Computed values

According to DFT (r2SCAN), CsAgS (P4/nmm) has an E<sub>f</sub> of -0.74 eV/atom.

According to WC, ordered Cd<sub>0.25</sub>Hg<sub>0.5</sub>Zn<sub>0.25</sub>S (I-42m) (remark: doubtful: it includes the strain energy of another functional's geometry) has an E<sub>f</sub> of -0.46 eV/atom.

At the r2SCAN+SOC level, Li<sub>2</sub>ZnSiS<sub>4</sub> (I-42m) shows an E<sub>f</sub> of -1.17 eV/atom.

According to hybrid DFT (HSE06), NiAgGaAl (F-43m) (remark: doubtful: it includes the strain energy of another functional's geometry) has an E<sub>f</sub> of -0.18 eV/atom.

According to DFT (PBEsol), Tl<sub>2</sub>SbBi (I-42d) has an E<sub>f</sub> of 0.20 eV/atom.

At the DFT (PBEsol) level, MgYAlSn<sub>2</sub> (P3m1) shows an E<sub>f</sub> of -0.35 eV/atom.

According to hybrid DFT (HSE06), YLuCu<sub>2</sub>Te<sub>4</sub> (P2/m) has an E<sub>f</sub> of -1.10 eV/atom.

At the r2SCAN+D3(BJ) level, InAsS<sub>3</sub> (C2/m) shows an E<sub>f</sub> of -0.41 eV/atom.

According to DFT (r2SCAN), CaB<sub>2</sub>TiO<sub>6</sub> (R-3c) has an E<sub>f</sub> of -3.04 eV/atom.

According to DFT-LDA, RbCdYBrCl<sub>5</sub> (P1) (remark: doubtful: it includes the strain energy of another functional's geometry) has an E<sub>f</sub> of -1.96 eV/atom.

According to DFT (r2SCAN), Cd<sub>5</sub>ZnS<sub>4</sub>Se<sub>2</sub> (P3m1) has an E<sub>f</sub> of -0.80 eV/atom.

At the hybrid DFT (HSE06) level, Ti<sub>2</sub>NiB<sub>2</sub> (Cmmm) shows an E<sub>f</sub> of -0.82 eV/atom.